First-principles data

## CoNi3Si4 (Pm)
DFT (r2SCAN) results
elastic constant (C44): 132 GPa
elastic constant (C55): 151 GPa
elastic constant (C66): 148 GPa
elastic constant (C15): 0.1 GPa
elastic constant (C25): 0.1 GPa
elastic constant (C35): 1.5 GPa